Simulation summary

| formula | space group | system | method | remark | result |
|---|---|---|---|---|---|
| K2BrI | P4/mmm | (110) surface, 14.8 Å film | PET-OMAD-S+D3(BJ) (machine-learned potential) | - | specific surface energy 0.3 J m-2 |
| tetragonal scheelite bismuth vanadate | - | Cl_{O} center, 6.25% Cl substitution | PBEsol | - | total spin moment ms of the cell 1 μB |
| trigonal ordered WS1.5Te0.5 | P3m1 | neutral W_{i} center, 24-site supercell, all Δμ = 0 relative to the elemental phases | r2SCAN+rVV10 | doubtful: it includes the strain energy of another functional's geometry | energy of formation 4.7 eV |
| trigonal Ta2Mo2CN3 | P3m1 | neutral V_{Mo} center (site 1 of 2), supercell size: 32 atoms | PBEsol | - | electronic density of states near the Fermi level (within about 0.4 eV) 0.404 states/eV per atom |
| SiO2 | - | (001) film, about 9 Å thick, with S for the outermost O | LDA | - | electron affinity χ 4.4 eV |
| BeSiP2 | - | (11-20) slab, around 11 Å in thickness, indices relative to the ordered structure's axes, outermost P exchanged for As | PBEsol | - | average nearest-neighbor distance 2.162 angstrom; geometric thickness (center to center of the outermost atoms) 9.952 angstrom; separation between a replacement atom and the closest atom in the rest of the thin film 2.209 angstrom |
| hexagonal cesium hafnium bromide (CsHfBr3) | P63/mmc | - | LDA | doubtful: it includes the strain energy of another functional's geometry | heat of formation -1.6 eV atom⁻¹ |
| Nb-Mo compound NbMo5 | - | (100) slab, thickness ≈ 8 Å, indexed as {111} in the underlying cubic cell | PBE | - | calculated energy band gap 0.0 eV |